Simulation summary

When In2GaAs2Sb (No. 8) (-0.8% (100) biaxial strain) is calculated with PET-OMat-S (machine-learned potential), the energy relative to the unstrained cell is 1.101 meV/atom and the mean in-plane stress, positive in tension is -0.765 GPa.

We ran rev-vdW-DF2 on Sn2Ge3Te5 (No. 12) (+0.5% (001) biaxial strain) and found that its energy relative to the unstrained cell is 0.441 meV/atom and its mean in-plane stress, positive in tension is 0.468 GPa.

We ran SevenNet-0+D3(BJ) (machine-learned potential) on Sb2OSe2 (No. 129) (ε_[100] = -3%, uniaxial) and found that its energy relative to the unstrained cell is 3.182 meV/atom and its uniaxial stress, positive in tension is -1.538 GPa.

We ran Stillinger-Weber (force field) on CdHgSeTe (P3m1) (-3% biaxial strain in the (0001) plane, other dimensions held) and found that its energy relative to the unstrained cell is 19.52 meV/atom and its mean in-plane stress, positive in tension is -3.492 GPa.

We ran GGA-PBEsol on Ga6P4SbAs (No. 6) (-3.6% biaxial strain parallel to (001), zero out-of-plane strain) and found that its energy relative to the unstrained cell is 36.97 meV/atom and its mean in-plane stress, positive in tension is -7.977 GPa.

We ran PET-MAD-S 1.6 (machine-learned potential) on 18H-silicon carbide (-1% (11-20) biaxial strain) and found that its energy relative to the unstrained cell is 3.302 meV/atom and its mean in-plane stress, positive in tension is -5.169 GPa.

When wurtzite aluminum antimonide (No. 186) (+1% biaxial strain parallel to (11-20), zero out-of-plane strain) is calculated with r2SCAN+D4, the energy relative to the unstrained cell is 2.474 meV/atom and the mean in-plane stress, positive in tension is 1.343 GPa.

We ran MACE-MPA-0+D3(BJ) (machine-learned potential) on Li2TaNbO6 (No. 148) (ε_[0001] = +3%, uniaxial) and found that its energy relative to the unstrained cell is 5.916 meV/atom and its uniaxial stress, positive in tension is 5.974 GPa.

When Ru2GeSi (P4/mmm) (+1% biaxial strain in the (110) plane) is calculated with MACE-MPA-0 (machine-learned potential), the energy relative to the unstrained cell is 2.877 meV/atom and the mean in-plane stress, positive in tension is 3.382 GPa.

We ran RPBE on Ga4P3Sb (No. 38) (uniaxial ε_[100] = +1.5%, ε⊥ = 0) and found that its energy relative to the unstrained cell is 1.932 meV/atom and its uniaxial stress, positive in tension is 1.699 GPa.

When IrCo2 (No. 164) (+1.6% biaxial strain parallel to (0001), zero out-of-plane strain) is calculated with SevenNet-l3i5 (machine-learned potential), the energy relative to the unstrained cell is 13.04 meV/atom and the mean in-plane stress, positive in tension is 9.565 GPa.

We ran GGA-PBE on rock salt zinc oxide (-2% (111) biaxial strain) and found that its energy relative to the unstrained cell is 8.065 meV/atom and its mean in-plane stress, positive in tension is -6.250 GPa.